Simulation summary

MnAl (Pm-3m), spins up-up-down-down by HSE06 hybrid DFT (remark: doubtful: it includes the strain energy of another functional's geometry) → ΔE vs. the calculation with initially parallel spins 150.1 meV per Mn atom
NaGaPH (P63mc) by HLE16 → computed E_gap 2.8 eV
C10H8ClNO2S (P-1) by rVV10 (remark: without LO-TO splitting) → highest phonon wavenumber at q = 0 (without LO–TO splitting) 3159 cm^-1
indium(III) arsenide (P-6m2) by rev-vdW-DF2 → E_f 0.3 eV per atom; vs measured: InAs (F-43m): formation enthalpy = -58.6 kJ/mol (298 K)
TiSn3S4Te4 (C2), -0.75% biaxial strain in the (100) plane by GGA-PBEsol → computed E_gap 0.0 eV
ordered Hf1.5Ti0.5Pt3 (Amm2) by r2SCAN meta-GGA → E_f -1.2 eV per atom
MgHg2S3 (Cm), Cm order by HSE06 hybrid DFT → strong-absorption onset (α = 10 μm⁻¹) 2.922 eV, reflectance R at λ = 589 nm 18.42 %, refractive index at a wavelength of 589 nm 2.479, imaginary part of the refractive index at 589 nm 0.228, refractive index at a wavelength of 193 nm 2.149, imaginary part of the refractive index at 193 nm 0.878
C4H4N8O2 (P21/c), P = 1.5 GPa by HSE06+D3(BJ) (remark: without LO-TO splitting) → highest phonon wavenumber at q = 0 (without LO–TO splitting) 3424 cm^-1
CdMnTe2 (Cm), -2% biaxial strain in the (001) plane by r2SCAN meta-GGA → net spin moment 0.0 μB/atom
Ir8Ni (I4/mmm) by GFN1-xTB (tight binding) (remark: without LO-TO splitting) → highest phonon wavenumber at q = 0 (without LO–TO splitting) 155 cm^-1
IrRh6In (P4/mmm) by TM (remark: doubtful: it includes the strain energy of another functional's geometry) → E_f -0.1 eV per atom
BiTeS (C2/m), -2% biaxial strain in the (001) plane by GGA-PBEsol → cell parameter a 14.53 Å, unit-cell edge length b 4.181 Å, c-axis lattice parameter 5.651 Å, density 7.139 g/cm³, average nearest-neighbor distance 2.759 Å, distance from sulfur to the closest atom in its first coordination shell 2.700 Å
HfTiFe3P2 (R3m) by MACE-MPA-0 (machine-learned potential) → elastic modulus C44 92.77 GPa, Voigt-Reuss-Hill Poisson ratio ν_VRH 0.328, isotropic aggregate V_P 6.186 km/s, polycrystalline transverse sound velocity 3.131 km/s, elastic-constant Debye temperature T_D 449.2 K
USn (Pm-3m) by PBEsol+SOC → near-Fermi-level density of states (DOS, window half-width ≈ 0.2 eV) 2.960 states/eV per atom, largest local magnetic moment (spin contribution) 2.360 μB, largest single-atom μ_orb (magnitude) 2.195 μB, total energy with respect to the P4/mmm structure 133.3 meV per atom
Sc5Hf3C8 (R-3m) by GGA-PBEsol → computed E_gap 0.0 eV
AcAgTeO6 (P312) by LAK → reflectance R at λ = 589 nm 24.18 %, refractive index at a wavelength of 589 nm 1.631, imaginary part of the refractive index at 589 nm 1.297, refractive index at a wavelength of 193 nm 1.821, imaginary part of the refractive index at 193 nm 0.403
Fe2Ga2Te5 (P-3m1) by HSE06 hybrid DFT (remark: not the ground state) → net spin moment 0.9 μB/atom
ZnInAsSe (R3m) by SevenNet-0 (machine-learned potential) → isotropic shear modulus μ (Hill approximation) 18.34 GPa, Hill Young's modulus E_H 48.56 GPa, elastic modulus C11 74.42 GPa, elastic modulus C12 34.51 GPa, elastic modulus C13 29.53 GPa, elastic modulus C33 77.08 GPa
TiWS3Se (P3m1) by r²SCAN+D3(BJ) → mean atomic volume 19 Å^3/atom
27H-SiC (P3m1), +0.5% biaxial strain in the (0001) plane by r²SCAN+D3(BJ)-ATM → computed E_gap 2.3 eV; vs measured: unstrained SiC (6H): band gap = 3.0 eV (indirect, approximate)
Ni5AuIn9 (P31m) by GGA-PBEsol → mean atomic volume 18 Å^3/atom
silver bismuth telluride (P4/mmm) by HSE06 hybrid DFT (remark: doubtful: it includes the strain energy of another functional's geometry) → E_f -0.1 eV per atom
MgV2O5 (Cmcm), P = 12 GPa by B1WC → computed E_gap 2.8 eV
gadolinium stannate (Fd-3m), +5.4% shear, axes [110] and [001] by N12 → net spin moment 1.3 μB/atom